Simulation summary

O4RuW (space group Cmmm, no. 65), -1% biaxial strain in the (010) plane / PBEsol / DOS within ~0.2 eV of EF 0.439 states/eV per atom / E_strained − E_unstrained 4.885 meV atom⁻¹ / direction-averaged in-plane stress σip (positive for tension) -7.248 GPa
C3Hf2N3Zr4 (space group C2/m, no. 12), +1.2% biaxial strain in the (100) plane / PBE / cell length a 10.32 Å / b 4.684 Å / c-axis lattice parameter 6.642 Å / density ρ 8.733 g/cm^3 / average nearest-neighbour interatomic distance 2.298 Å / shortest Zr–neighbor distance in the first coordination shell 2.303 Å
ordered W0.25Mo0.75S2 (space group Pmm2, no. 25) / PBE+D3(BJ) / cell length a 3.150 Å / b 12.09 Å / c-axis lattice parameter 5.456 Å / density ρ 5.822 g/cm^3 / average nearest-neighbour interatomic distance 2.400 Å / shortest Mo–neighbor distance in the first coordination shell 2.399 Å
Al3Co3TaTi (space group Pmm2, no. 25) / EAM (force field) (remark: doubtful: it relaxed to a cell whose proportions differ from the given one's by over 8%; without LO-TO splitting) / highest optical phonon frequency at Γ 329 cm^-1
AgNaO (space group I4/mmm, no. 139), -1% uniaxial strain along [001] / PBE / average lateral strain 0.185 %
HfO4W (space group Pnc2, no. 30) / SevenNet-0 (machine-learned potential) / volume per atom 12.5 Å³ per atom
orthorhombic strontium zirconium trioxide (space group Pnma, no. 62), +1.5% uniaxial strain along [010] / rigid-ion Morse (force field) / E_strained − E_unstrained 2.600 meV atom⁻¹ / σ_uniaxial (tensile > 0) 3.895 GPa
B2 MgSc (space group Pm-3m) / PET-MAD-S 1.6 (machine-learned potential) / volume per atom 23.4 Å³ per atom